According to r2SCAN+rVV10, the tetragonal polymorph of HfO₂ (P42/nmc) with cerium replacing 12.5% of the host cations (coherent with the (001) plane of the polar phase at -2% biaxial strain, in its own most stable orientation, one SQS supercell (Hf₂₈Ce₄O₆₄)) (remark: the tetragonal cell is distorted, and is tetragonal only on average; the cell is held, and may deform if free) has an effective frequency of the polar lattice vibrations of 229 1/cm.